DFT results

Q: What does r²SCAN give for layered hexagonal (held flat) AlN with Zn on 16.7% of the cation sites and Ti on 16.7% of the cation sites (clamped to the wurtzite phase's (0001) plane at -1% biaxial strain, one quasi-random Al32Zn8Ti8N48 cell) (remark: not checked against measurements)?
A: The energy above the wurtzite film is 405.8 meV per formula unit.

Task: estimate the r²SCAN+rVV10 result for GaN:Zn,Si (16.7 and 16.7 cat%, respectively), layered hexagonal structure with the layers fixed flat (film constrained in plane to the (0001) net of the wurtzite phase, equibiaxial strain -2%, alloy modeled by one Ga32Zn8Si8N48 SQS) (remark: not checked against measurements).
Answer: energy above the wurtzite film 642.9 meV per formula unit

Task: estimate the HSE06 on r²SCAN+rVV10 geometries result for planar-constrained hexagonal h-ZnO with 8.33% of the cations replaced by Be (film constrained in plane to the (0001) net of the wurtzite phase, equibiaxial strain 0%, alloy modeled by one Zn44Be4O48 SQS) (remark: not checked against measurements).
Answer: energy above the wurtzite film 264.2 meV per formula unit

Q: What does GGA-PBEsol give for GaN:Ca,Ti (8.33 and 8.33 cat%, respectively), layered hexagonal structure with the layers fixed flat (film constrained in plane to the (0001) net of the wurtzite phase, equibiaxial strain +2%, alloy modeled by one Ga40Ca4Ti4N48 SQS) (remark: not checked against measurements)?
A: The energy above the wurtzite film is 334.8 meV per formula unit.

Q: What does GGA-PBEsol give for layered hexagonal (held flat) GaN with Mg on 8.33% of the cation sites and Ti on 8.33% of the cation sites (clamped to the wurtzite phase's (0001) plane at +2% biaxial strain, one quasi-random Ga40Mg4Ti4N48 cell) (remark: not checked against measurements)?
A: The energy above the wurtzite film is 335.8 meV per formula unit.

Task: estimate the LDA result for AlN:Ca,Hf (8.33 and 8.33 cat%, respectively), layered hexagonal structure with the layers fixed flat (film constrained in plane to the (0001) net of the wurtzite phase, equibiaxial strain -2%, alloy modeled by one Al40Ca4Hf4N48 SQS) (remark: not checked against measurements).
Answer: energy above the wurtzite film 480.8 meV per formula unit

Q: What does r²SCAN give for planar-constrained hexagonal h-GaN with 33.3% of the cations replaced by Lu (film constrained in plane to the (0001) net of the wurtzite phase, equibiaxial strain +1%, alloy modeled by one Ga32Lu16N48 SQS) (remark: not checked against measurements)?
A: The energy above the wurtzite film is 297.2 meV per formula unit.

Task: estimate the LDA result for planar-constrained hexagonal h-ZnO with 8.33% of the cations replaced by Cd (film constrained in plane to the (0001) net of the wurtzite phase, equibiaxial strain -2%, alloy modeled by one Zn44Cd4O48 SQS) (remark: not checked against measurements).
Answer: energy above the wurtzite film 347.5 meV per formula unit

Q: What does HSE06 on r²SCAN+rVV10 geometries give for AlN:Mg,Si (8.33 and 8.33 cat%, respectively), layered hexagonal structure with the layers fixed flat (film constrained in plane to the (0001) net of the wurtzite phase, equibiaxial strain +1%, alloy modeled by one Al40Mg4Si4N48 SQS) (remark: not checked against measurements)?
A: The energy above the wurtzite film is 344.2 meV per formula unit.

Task: estimate the r²SCAN+rVV10 result for planar-constrained hexagonal h-GaN with 8.33% of the cations replaced by In (film constrained in plane to the (0001) net of the wurtzite phase, equibiaxial strain -3%, alloy modeled by one Ga44In4N48 SQS) (remark: not checked against measurements).
Answer: energy above the wurtzite film 687.4 meV per formula unit

Q: What does HSE06 on r²SCAN+rVV10 geometries give for AlN:Zn,Zr (16.7 and 16.7 cat%, respectively), layered hexagonal structure with the layers fixed flat (film constrained in plane to the (0001) net of the wurtzite phase, equibiaxial strain -1%, alloy modeled by one Al32Zn8Zr8N48 SQS) (remark: not checked against measurements)?
A: The energy above the wurtzite film is 373.3 meV per formula unit.

Q: What does LDA give for AlN:Ca,Zr (8.33 and 8.33 cat%, respectively), layered hexagonal structure with the layers fixed flat (film constrained in plane to the (0001) net of the wurtzite phase, equibiaxial strain -1%, alloy modeled by one Al40Ca4Zr4N48 SQS) (remark: not checked against measurements)?
A: The energy above the wurtzite film is 395.8 meV per formula unit.

Task: estimate the LDA result for planar-constrained hexagonal h-ZnO with 25% of the cations replaced by Ca (film constrained in plane to the (0001) net of the wurtzite phase, equibiaxial strain 0%, alloy modeled by one Zn36Ca12O48 SQS) (remark: not checked against measurements).
Answer: energy above the wurtzite film 171.0 meV per formula unit

Task: estimate the r²SCAN result for AlN:Mg,Zr (16.7 and 16.7 cat%, respectively), layered hexagonal structure with the layers fixed flat (film constrained in plane to the (0001) net of the wurtzite phase, equibiaxial strain +3%, alloy modeled by one Al32Mg8Zr8N48 SQS) (remark: not checked against measurements).
Answer: energy above the wurtzite film 99.0 meV per formula unit